DFT results

At the LAK ΔSCF on r²SCAN geometries level, an O atom (neighbours Ga at 1.85 Å (which has 4 O), Ga at 1.89 Å (4 O), In at 2.15 Å (6 O); 2.51 Å from the defect) at an O vacancy (charge +2; the missing O was bonded to 2 Ga and 1 Zn; nearest metals Zn at 1.6 Å, Ga at 2.3 Å, Ga at 2.3 Å, Ga at 2.6 Å and Ga at 3.2 Å) in amorphous form of InGaZnO4 (remark: not checked against measurements; a learned potential made the glass; without the cell's charged background, about 0.2 eV higher per unit of positive charge) shows an O 1s core-level binding energy shift relative to the O average in the defect-free film of 0.80 eV.